Calculated properties

BrS₂₃Ta₁₂ [P31m, no. 157] by rVV10 → electronic density of states near the Fermi level (within about 0.4 eV) 0.569 states/eV per atom
L12 NbRu₃, Li substitutional on Ru, sublattice concentration 1/24 by r2SCAN+D3(BJ) → electronic density of states near the Fermi level (within about 0.4 eV) 0.995 states/eV per atom
ordered Zr₀.₂Ti₀.₈N [I4/m, no. 87], P substitutional on N (next to 5 Ti and 1 Zr), sublattice concentration 1/15 by PBEsol → electronic density of states near the Fermi level (within about 0.4 eV) 0.431 states/eV per atom
Ti3Fe3As2P [P-6] by HSE06 → electronic density of states near the Fermi level (within about 0.4 eV) 0.327 states/eV per atom
B2 IrAl [Pm-3m], Ti substituting for Al, 1 in 16 by r2SCAN (remark: doubtful: the average over energy may be far from the value at the Fermi level itself, and can even change the other way) → electronic density of states near the Fermi level (within about 0.4 eV) 0.423 states/eV per atom
CaPtSn [P31m, no. 157], neutral C in an interstitial position, 27-atom simulation cell by r2SCAN → electronic density of states near the Fermi level (within about 0.4 eV) 0.433 states/eV per atom
C₄NbTa₄Ti₃ [P3m1, no. 156], Sc substitutional on Ti (site 1 of 3), doped with 16.7% scandium by LAK → electronic density of states near the Fermi level (within about 0.4 eV) 0.564 states/eV per atom
SnTe₂ [I4/mmm, no. 139] by LDA → electronic density of states near the Fermi level (within about 0.4 eV) 0.602 states/eV per atom
Ag₃InMg₄ [P4/mmm, no. 123] by MS-PBEl → electronic density of states near the Fermi level (within about 0.4 eV) 0.274 states/eV per atom
Sc6Ag5Cu [Immm], neutral Sc vacancy (next to 6 Ag, 2 Cu and 6 Sc), 24-atom cell by N12 → electronic density of states near the Fermi level (within about 0.4 eV) 1.022 states/eV per atom
Si₅Sn [Cmc2₁, no. 36] by LDA → electronic density of states near the Fermi level (within about 0.4 eV) 0.078 states/eV per atom
NbPRh [Pnma, no. 62] by AM05 → electronic density of states near the Fermi level (within about 0.4 eV) 0.627 states/eV per atom
Sc6Sn2O [Fm-3m], neutral Sc vacancy, 36-atom cell by r2SCAN → electronic density of states near the Fermi level (within about 0.4 eV) 1.091 states/eV per atom
Ba₃Bi₄Li₄ [C2/m, no. 12] by EV93 → electronic density of states near the Fermi level (within about 0.4 eV) 0.170 states/eV per atom
PdRh₃Y₄ [P4/mmm, no. 123], neutral Pd-on-Rh antisite defect (site 2 of 3), 32-atom simulation cell by HSE06 → electronic density of states near the Fermi level (within about 0.4 eV) 0.453 states/eV per atom
CHf₂Sb [R3̄m, no. 166], P substitutional on C, sublattice concentration 1/7 by r2SCAN+SOC → electronic density of states near the Fermi level (within about 0.4 eV) 0.478 states/eV per atom
Zr5Sb3As [P63/mcm], In substituting for Sb, 1 in 12 by r2SCAN → electronic density of states near the Fermi level (within about 0.4 eV) 0.503 states/eV per atom
HfInPd₂ [P4/mmm, no. 123], Pb substitutional on In, ε_biaxial = +1.6%, strain plane (001) in the ordered-cell basis, doping level 1/8 by optPBE-vdW → electronic density of states near the Fermi level (within about 0.4 eV) 0.514 states/eV per atom
G-phase Al₁₂Mn, Sn substitutional on Al, sublattice concentration 1/24 by HISS → electronic density of states near the Fermi level (within about 0.4 eV) 0.218 states/eV per atom
ordered Al₀.₁₂₅In₀.₁₂₅Ga₀.₇₅As₀.₂₅Sb₀.₇₅ [Cm, no. 8] by SOGGA → electronic density of states near the Fermi level (within about 0.4 eV) 0.067 states/eV per atom
Co₅Fe₄Ni₇ [P2/m, no. 10] by PBEsol → electronic density of states near the Fermi level (within about 0.4 eV) 0.925 states/eV per atom, spin polarization around the Fermi energy -45.04 %, largest on-site spin moment 2.735 Bohr magnetons
B₂CY [Pbam, no. 55] by r2SCAN+SOC → electronic density of states near the Fermi level (within about 0.4 eV) 0.193 states/eV per atom
Si₂Zr [C2/c, no. 15] by OFR2 → electronic density of states near the Fermi level (within about 0.4 eV) 0.273 states/eV per atom
HfInMg₂ [P4/mmm, no. 123], Zr substitutional on Hf, sublattice concentration 1/8 by r2SCAN+SOC → electronic density of states near the Fermi level (within about 0.4 eV) 0.420 states/eV per atom
Al₅Co₆Ti [Cmmm, no. 65], neutral Al-on-Co antisite defect (next to 7 Al and 1 Ti), 36-atom simulation cell by r2SCAN+rVV10 (remark: doubtful: the cells may be in different spin or electronic states, so their differences needn't come from the stated change) → electronic density of states near the Fermi level (within about 0.4 eV) 0.390 states/eV per atom
L12 Pt3In [Pm-3m], Mo substituting for In, 1 in 8 by HSE06 → electronic density of states near the Fermi level (within about 0.4 eV) 0.460 states/eV per atom
Au₃CuPd₂Sn₆ [C2/m, no. 12] by r2SCAN → electronic density of states near the Fermi level (within about 0.4 eV) 0.338 states/eV per atom
Co₂Ge₄La₃ [C2/m, no. 12], Si substitutional on Ge (3-fold site), sublattice concentration 1/12 by BEEF-vdW → electronic density of states near the Fermi level (within about 0.4 eV) 0.680 states/eV per atom
Sb₃Sc₁₀Sn₃ [P6̄2m, no. 189] by r2SCAN-L → electronic density of states near the Fermi level (within about 0.4 eV) 0.821 states/eV per atom
Ni₅S₈ [C2/m, no. 12] by r2SCAN+rVV10 → electronic density of states near the Fermi level (within about 0.4 eV) 0.578 states/eV per atom
ZrPtIn [F-43m] by PBEsol (remark: doubtful: the average over energy may be far from the value at the Fermi level itself, and can even change the other way) → electronic density of states near the Fermi level (within about 0.4 eV) 1.223 states/eV per atom
ordered Sn₀.₄Si₀.₆ [Cm, no. 8], As substitutional on Sn (site 1 of 4), sublattice concentration 1/12 by r2SCAN → electronic density of states near the Fermi level (within about 0.4 eV) 0.182 states/eV per atom